Calculations on AsB$_2$Sb in P3m1, No. 156 (-1.6% (0001) biaxial strain) with PW91 yield a lowest zone-centre optic mode frequency (negative when imaginary) of 106.8 1/cm. Calculations on CoPd in R-3m (+2% uniaxial strain along [0001]) with PET-OMat-S (machine-learned potential) yield a volume of 13.5 A^3/atom. With PET-OMat-S (machine-learned potential), we obtain for CoNiSi$_2$ in P4/mmm, No. 123 (-2.4% (100) biaxial strain) (remark: without LO-TO splitting) a highest phonon wavenumber at q = 0 (without LO–TO splitting) of 379 1/cm. With B3PW91, we obtain for Hg$_2$STe in P3m1, No. 156 a calculated bandgap of 0.00 eV. With DFT-PBEsol, we obtain for WCo3Si4 in R3 a formation energy of -0.46 eV/atom. With DFT-PBEsol, we obtain for GeSi$_3$Ti$_3$Zr in Pm, No. 6 (-1.5% (001) biaxial strain) a mean density of states in a window of roughly ±0.2 eV centred on E$_F$ of 0.366 states/eV per atom, a ΔE vs. the undeformed cell of 5.820 meV per atom and an average of the two in-plane principal stresses (tension taken as positive) of -4.117 GPa. Calculations on AlGeHf$_3$Zr$_3$ in R$\bar{3}$, No. 148 with SevenNet-l3i5 (machine-learned potential) (remark: without LO-TO splitting) yield a highest phonon wavenumber at q = 0 (without LO–TO splitting) of 254 1/cm. With PET-OMAD-S+D3(BJ) (machine-learned potential), we obtain for Mo4S3Se5 in Pm (-0.5% uniaxial strain along [100]) a volume of 17.8 A^3/atom.